With rev-vdW-DF2, we obtain for NHNH* → 2 NH* on Ir(211) (remark: this method missed its lab check) a barrier height from the adsorbed reactant to the transition state of 1.04 eV and an ETS relative to the gas-phase reactant of -1.99 eV.
Calculations on polar o-ZrO₂ co-doped with cation-site Ta (3.12%) and anion-site N (1.56%) (stress-free, single Zr₃₁TaO₆₃N special quasirandom structure, lowest-barrier path found without constraints for polarization reversal in 32 formula units) with r2SCAN+rVV10 yield a volume per cation site at the transition state of 33.91 Å³ and a calculated Eg (at the transition state) of 4.20 eV.
Calculations on N_O in a-InGaZnO₄ (In–O bond distances of 2.05, 2.06 and 2.12 Å at this oxygen site before the defect is introduced) with HSE06 (relaxed in HSE06) (remark: a learned potential made the glass; not checked against measurements, and a related check on crystals missed; one site in one model; includes a lasting rearrangement of the glass) yield an effective correlation energy U of 0.53 eV.
Calculations on the Si-N cleavage reaction in silicon nitride wet etching by aqueous HF₂⁻ (model cluster SiF₃-NH₂) (associative pathway, 3 additional explicit waters, etchant concentration 1 mol/L) with r2SCAN-D4/SMD//B3LYP-D4 (remark: this method missed its lab check) yield a G_TS4 − ΣG(isolated reactants) at 25 °C (cleavage of the Si–N bond and transfer of H) of -37.6 kJ/mol and a G(product complex) − G(separated reactants) at 25 °C of -108.5 kJ/mol.